Computed values

Q: What does HSE give for Sr3TeO6 (tristrontium tellurate) (space group P21/c, No. 14)?
A: The calculated band gap is 5.2 eV.

Task: estimate the r2SCAN+rVV10 result for cubic ScAl3(110) on a monoclinic Cu2GeSe3(010) substrate.
Answer: shortest film–substrate distance 2.46 Å and interface dipole Δ -1.43 eV

Task: estimate the r2SCAN+rVV10 with HSE06 band edges result for a bilayer with PtSSe on top of MgAl2Se4.
Answer: conduction band offset ΔEc (positive if lower in MgAl2Se4) -0.600 eV

Q: What does r2SCAN+rVV10 give for PdSe2 on ZrSeS?
A: The binding energy per unit area is 13.9 meV/Å^2, the van der Waals gap is 3.22 Å and the interface dipole Δ is -0.103 eV.

Q: What does r2SCAN+rVV10 give for wülfingite (zinc dihydroxide)?
A: The calculated band gap is 3.3 eV.

Task: estimate the r2SCAN+rVV10 with HSE06 band edges result for Fd-3m C(110) on F-43m InP(110).
Answer: valence band offset ΔEv (positive if lower in InP) 0.160 eV and conduction band offset ΔEc (positive if lower in InP) 4.08 eV

Q: What does r2SCAN+rVV10 with HSE06 band edges give for Pnnm Bi2O2S(021) on P63/mmc InSe(0001)?
A: The valence band offset ΔEv (positive if lower in InSe) is 0.402 eV and the conduction band offset ΔEc (positive if lower in InSe) is 0.616 eV.

Task: estimate the r2SCAN+rVV10 result for Pm-3m LaPd3(111) on P63/mmc InGaO3(0001) (remark: this method failed a lab check: work of separation).
Answer: interfacial work of separation 2.38 J m-2